Simulation summary

Calculations on one Ne atom in low-k organosilicate glass (SiCOH) with a 2:3 CH3:Si ratio (Si₂₇C₁₈O₄₅H₅₄ supercell) (static, min.-energy site, 1 cell, d(center–nearest atom) = 2.84 Å in pristine glass, min. contact d(Ne···H) = 2.85 Å) with r2SCAN+rVV10 (remark: the glass is a bond-switching model) yield a Bader charge on Ne of -0.02 e, a displacement of the most displaced atom of the amorphous host of 0.02 Å and a glass-network distortion energy ΔE_dist of 0.00 eV.

Calculations on a vacancy of Si next to interstitial F in 4H-SiC [P63mc] (4H polytype, charge 0, spin 3/2, on the hexagonal site of Si, about Cs symmetry, nucleus: C with 4 Si at 1.87 to 1.90 Å, 2.87 Å from the atom with the most spin, mean of 2 alike) with PBEsol on HSE06 geometries (remark: a state with opposed spins is lower; not HSE06's ground state) yield a ¹³C isotropic hyperfine parameter a_iso of 6.46 MHz, a dipolar ¹³C hyperfine coupling constant T (A∥ = a_iso + 2T) of 1.63 MHz and a Voronoi spin population of the atom of 0.046 electrons.

Calculations on SiN(CH₃)₂ adspecies on the Si termination of Mo₅Si₃(110) with optB88-vdW//rev-vdW-DF2 (remark: the same calculation in rev-vdW-DF2 missed its lab check) yield a formation energy (gas-phase reference states: CH₄, NH₃, SiH₄, H₂) of 0.50 eV.

With r2SCAN with semicore states, we obtain for the 6 Zn atoms in amorphous mixed oxide of indium, gallium and zinc in the atomic proportions 10:1:1 (no defects, quench #3) (remark: such values missed their lab check; a learned potential made the glass) a mean absolute ⁶⁷Zn quadrupolar coupling constant C_Q over all sites of 15.8 MHz, an average magnitude of C_Q(⁶⁷Zn) for the 3 Zn atoms bonded to 4 O of 18.6 MHz and an average magnitude of C_Q(⁶⁷Zn) for the 3 Zn atoms bonded to 5 O of 12.9 MHz.